amorphous organosilica (SiCOH) with a quarter of its siloxane linkages replaced by Si-CH2-Si (represented by Si32C16O48H32), reaction Si-O + HF → Si-F + H-O of one molecule with one Si-O bond, reaction product for one scissile bond of 1.62 Å, chosen for a low-energy TS, Si under attack linked to 3 O and 1 C, leaving-group O linked to 2 Si at 127° to that bond by r2SCAN+rVV10 (remark: the glass is a bond-switching model; the attacked bond doesn't fully break) → distance between the attacked Si and the leaving O 1.78 Å, distance between the attacked Si and the F of the molecule 1.71 Å, F(molecule)–H(transferred) distance 2.08 Å, distance between the leaving-group oxygen and the transferring hydrogen 1.00 Å